formula & system & method & remark & result \\
\hline
outward diffusion of H at the Al-terminated γ-TiAl(110) surface & indices of the four-atom cell, the most weakly bound atom of an adsorbed layer of 10.2 H atoms/nm² (7 per cell), with the others left on the surface, from its most stable site 2.15 to 5 Å deep to that up to 2.15 Å deep & RPBE on rescaled rev-vdW-DF2 geometries & not checked against measurements & overall activation energy (no ZPE) 0.50 eV \\
inward diffusion of S at the Si-terminated C49-TiSi2(021) surface & axes a < c < b, 1.2 S atoms/nm², from its most stable site up to 2.37 Å deep to that 2.37 to 4.73 Å deep & BEEF-vdW on rescaled rev-vdW-DF2 geometries & not checked against measurements; the real surface would probably be partly covered by its own adatoms; a host atom moved far off its site; metastable, as a structure with a displaced host atom lies over 1 eV lower & overall activation energy (no ZPE) 2.84 eV \\
diffusion of subsurface B toward the Si/Ti-terminated Ti$_5$Si$_3$(0001) surface & 2.1 B atoms/nm², from the lowest-energy site at a depth of 2.15–4.3 Å to the lowest-energy site within 2.15 Å below the surface & r2SCAN+rVV10 on rescaled rev-vdW-DF2 geometries & not checked against measurements; the slab may have a lower magnetic state & overall activation energy (no ZPE) 3.31 eV \\
hydroxylated monoclinic HfO2(-111), with 2.3 terminal OH and 2.3 bridging OH per nm² & reaction OH* + HCOOH → O2CH* + H2O (surface group's replacement), 1.31 nm² cell & rev-vdW-DF2//r2SCAN+rVV10 & not checked against measurements; no saddle was found & effective activation barrier E$_{eff}$ (maximum height of any state above any preceding state, desorption included) 0.95 eV \\
near-surface H diffusion into the Si-terminated PtSi(011) slab & lattice setting b < a < c, most weakly held atom of the H overlayer at 10.1 × 10¹⁴ atoms/cm² (8 per cell), the remaining atoms left on the surface, initial state the most stable surface site, final state the most stable site at depth ≤ 2.37 Å & rev-vdW-DF2 & not checked against measurements; metastable, as a structure with two adatoms bonded lies lower & overall activation energy (no ZPE) 1.37 eV; ZPE correction to the activation energy -0.02 eV; prefactor of the rate constant at 300 °C 6.6e+12 s⁻¹ \\
(01$\bar{1}$2) facet of InF$_3$ & ligand transfer F* + AlCl(CH3)2 → CH3* + AlFCl(CH3), which hands CH3 to a top In atom (originally bonded to 6 F), A = 1.17 nm² per surface cell & r2SCAN+rVV10 & this method missed its lab check on barriers; a more strongly bound state lies off this path & max_(i<j) (E$_j$ − E$_i$) along the reaction path, including desorption 1.86 eV \\
F diffusion into the Si/Ti-terminated TiSi(210) surface & axes b < c < a, 1.0 F atoms/nm², from its most stable site on the surface to that up to 2.15 Å deep & r2SCAN+rVV10 on rescaled rev-vdW-DF2 geometries & not checked against measurements & overall activation energy (no ZPE) 3.27 eV \\
β-ZrF4(100) & ligand transfer F* + AlCl(CH3)2 → CH3* + AlFCl(CH3), which hands CH3 to a top Zr atom (originally bonded to 6 F; already with 1 CH3 in place of as many F), 1.54 nm² cell & HSE06-D3(BJ)//r2SCAN+rVV10 & r2SCAN+rVV10 missed its lab check on barriers; a barrierless path may exist; a higher saddle may lie on the way; a lower path may exist; the barrier may be largely the molecule's release from another site; the product has a lower form & max_(i<j) (E$_j$ − E$_i$) along the reaction path, including desorption 2.62 eV \\